{"formula": "zinc-blende AlAs", "sg": "F4̄3m", "case": "substitutional antimony on the aluminum site (Sb_Al), charge +2", "xc": "HSE", "remark": "from a small supercell, whose images affect the defect strongly", "d_Sb–As (4 nearest As) [Å]": 2.60, "harmonic antimony–arsenic stretch constant for the 4 closest arsenic atoms [eV/Å²]": 6.6}